Simulation summary

We ran HSE06 on ZnGaF₅ (P1̄, triclinic) (carriers: electrons) and found that its effective mass m* of electrons along the axis of smallest mass from the HSE06 hybrid functional is 0.46 m_0, its m_e* (HSE06, heaviest direction) is 0.50 m_0, its assured electron DOS mass m_de calculated with the HSE06 hybrid functional is 0.48 m_0, its electron complexity factor (HSE06) is 1, its assured N_v*K* for electrons (HSE06) is 1 and its minimum direct CB1–CB2 splitting near the CBM (HSE06, up to 5 eV) is 3.74 eV.
We ran HSE06 with spin-orbit coupling on Ga₁₆W₂O₂₄Se₃S (Cm, monoclinic) and found that its CBM spin splitting (HSE06) is 204 meV, its bandgap calculated using HSE06 with SOC is 1.77 eV, its HSE06 spin splitting at the valence band maximum is 521 meV, its difference between the minimum direct gap and the fundamental gap (HSE06+SOC) is 0.03 eV and its valley splitting at the valence band maximum (HSE06) is 521 meV.